{"formula": "Al₃NiNb₃Ge₂", "sg": "P-62m, no. 189", "xc": "DFT-r2SCAN", "energy of formation [eV per atom]": -0.45}
{"formula": "Ga₅RhY₃", "sg": "P-62m, no. 189", "xc": "DFT-r2SCAN", "energy of formation [eV per atom]": -0.84}